1. amorphous In-Ga-Zn-O (In:Ga:Zn = 1:2:1), O atom (bonded to 1 In, 1 Ga and 1 Zn; 2.70 Å from the defect) at an O vacancy (charge +2; the missing O was bonded to 1 In, 2 Ga and 1 Zn; nearest metals In at 2.2 Å, Ga at 2.3 Å, Ga at 2.3 Å, Zn at 2.4 Å and Ga at 3.2 Å): r2SCAN meta-GGA (remark: such values missed their lab check; a learned potential made the glass; includes a lasting rearrangement of the glass) C_Q (e²qQ/h) of ¹⁷O 5.85 MHz, EFG asymmetry parameter η 0.43
2. H atom transfer from adsorbed CH3CH2CH2CH2 to the Al-terminated Ni2Al3(10-11) surface, leaving CH3CH2CH2CH*: harmonic transition-state theory on r2SCAN+rVV10//rev-vdW-DF2 (remark: the same calculation in rev-vdW-DF2 missed its lab check on barriers) lg(k_fwd/s⁻¹) at 200 °C -1.4, lg(k_fwd/s⁻¹) at 300 °C 1.1, lg(k_fwd/s⁻¹) at 400 °C 2.9, log10 of the reverse rate coefficient in s⁻¹ per surface site at 300 °C, for unit coverages of the reacting species 0.4
3. amorphous Ga-Zn mixed oxide with a molar Ga-to-Zn ratio of 1:5, O atom (bonded to 1 Ga and 2 Zn; 2.56 Å from the defect) at an O vacancy holding one H (charge -1; as H on metal; the missing O was bonded to 1 Ga and 3 Zn; nearest metals Ga at 1.7 Å, Zn at 1.8 Å, Zn at 2.3 Å, Zn at 2.6 Å and Zn at 3.1 Å): LAK on r2SCAN geometries (remark: such values missed their lab check; a learned potential made the glass; it may ionize in a larger cell; metals trap two of the electrons, and in HSE06 such forms are almost never as stable as charge +1) C_Q (e²qQ/h) of ¹⁷O 4.00 MHz
4. V_Ga near the interface of pseudomorphic Al0.5Ga0.5N on GaN(0001), 1.6 Å into the Al0.5Ga0.5N from interface 1, the Ga face, (0001), of GaN against Al0.5Ga0.5N, at a site bonded to 4 N: HSE06 hybrid DFT (remark: one site in one model; a metastable level; the defect moves or rebonds away from this site; a broken-symmetry spin state; this method missed its lab check; includes rebonding) trap energy E_T − E_v in GaN band-edge reference, vertical transition +2 → +1 2.54 eV, Franck-Condon relaxation energy in charge state +1 after the vertical transition from +2 1.93 eV, ΔQ between the relaxed geometries of charge states +2 and +1 10.6 amu^½ Å
5. gaseous Ni(CO)3(py), name: tricarbonyl(pyridine)nickel: r2SCAN-D4//ωB97X-D3(BJ) (remark: not checked against measurements) adiabatic EA (anion relaxes to weakly associated fragments) 0.86 eV, vertical detachment energy (VDE) of the anion as a loosely bound fragment complex 1.78 eV
6. near-surface O out-diffusion in W(100), 1.2 O atoms/nm², from its most stable site up to 2.15 Å deep to that on the surface: RPBE + harmonic transition-state theory on rescaled rev-vdW-DF2 geometries and vibrations (remark: the same calculation in rev-vdW-DF2 missed its lab check) base-10 logarithm of the rate constant in s⁻¹ at 200 °C 6.2, base-10 logarithm of the rate constant in s⁻¹ at 300 °C 7.3, base-10 logarithm of the rate constant in s⁻¹ at 400 °C 8.0
7. additional cobalt atom in the amorphous Ta2O5 matrix, charge 0, mean over cells' lowest sites: HSE06 on r2SCAN geometries (remark: not checked against measurements; a learned potential made the glass; charge or spin leaves the guest in some cells; an electronic state is unsure) solution energy referenced to the isolated Co atom -1.72 eV
8. bare θ-TaN(0001), ending in Ta, C atom (in C6MoO6; bonded to O and Mo, and to 3 Ta of the surface; one of 4 alike) of reacted Mo(CO)6 (split into C5MoO5 (on Ta) and CO (on Ta)), coverage 1.12 per nm²: RPBE ΔSCF on r2SCAN+rVV10 geometries (remark: its lab check passed, but had no case like this; the surface is metastable, as it has a lower form; other products may be lower) C 1s core-level binding energy relative to E_F (calibrated against one experimental peak) 284.47 eV
9. BN [F-43m], vanadium replacing B, charge 0, spin 1, about Td symmetry, nucleus: V with 4 N at 1.83 Å, part of the defect and with the most spin: HSE06 hybrid DFT Voronoi atomic spin population ρ 1.794 electrons, atomic s spin population ρ_s (PAW sphere) 0.014 electrons, N_p↑ − N_p↓ in the atom's PAW sphere 0.007 electrons, integrated d spin density inside the atomic PAW sphere 1.815 electrons
10. HfO2 [Pca2_1], point defect C_O, on the O site with 4 Hf neighbours at a mean 2.18 Å, net spin 1 μB at charge +5 and 0 μB at charge +4: r2SCAN meta-GGA (remark: it has rearranged away from the named sites; one charge is never the lowest (negative U); an unsure charge correction; a lower structure may be missing) mass-weighted atomic displacement between the relaxed +5 and +4 charge states 2.55 amu^½ Å, max. atomic displacement, +5/+4 0.22 Å
11. ordered Mg0.75Cd0.25Te [P-43m], point defect Zn_i, an ordered alloy, with the pure elements as reservoirs: r2SCAN+rVV10 with HSE06 band edges (remark: a lower state may be missing; not checked against measurements) defect formation energy E^f for a mid-gap Fermi level 1.31 eV, thermodynamically stable charge state at E_F = E_VBM + E_g/2 2 e
12. zircon (ZrSiO4), Y_Zr-F_O complex, charge +1, spin 1/2, about C1 symmetry, nucleus: O with 1 Si at 1.60 Å, 1 Zr at 2.21 Å and 1 Y at 2.33 Å, 2.53 Å from the atom with the most spin: r2SCAN on HSE06 geometries (remark: in a test radical the isotropic part was over 25% off the all-electron value) Fermi contact hyperfine coupling a_iso of ¹⁷O -6.57 MHz, anisotropic part b of the ¹⁷O hyperfine interaction (A∥ = a_iso + 2b) -11.1 MHz